r2SCAN with HSE06 band edges gives BiBO3 [P21/c] a p-type limit of E_F − E_V of 0.81 eV.